At the DFT-r2SCAN level, a neutral H vacancy in KH2N (P21/m) (32-atom cell) (remark: doubtful) shows a largest atomic spin magnetic moment of 0.606 μB. At the DFT-PBEsol level, rhombohedral CuGaInO4 (R3m) shows a largest atomic spin magnetic moment of 0.590 μB. According to DFT-PBEsol, monoclinic Ca2MnO8Ti2 (C2/m) has a largest atomic spin magnetic moment of 2.390 μB. According to WC, tetragonal O4PV(100) (I-4) (film 5.2 angstroms in thickness) has a largest atomic spin magnetic moment of 1.908 μB.